First-principles data

| Crystal | Space group | Functional | Result |
|---|---|---|---|
| Ta3Mn4Ga | P4/mmm | r²SCAN | Re εr at 633 nm wavelength 7.5; imaginary part of the dielectric function at 633 nm 29 |
| Ti8Sn2Sb | C2/m, No. 12 | r²SCAN | shortest Ti–Ti distance 2.74 angstrom; shortest Ti–Sb distance 2.79 angstrom; shortest Ti–Sn distance 2.86 angstrom |
| Y2RuSn2 | C2/m, No. 12 | r²SCAN | formation energy from the elements -0.70 eV/atom |
| La5Sn3As | P63/mcm, No. 193 | r²SCAN | Re εr at 633 nm wavelength 9.3; imaginary part of the dielectric function at 633 nm 15 |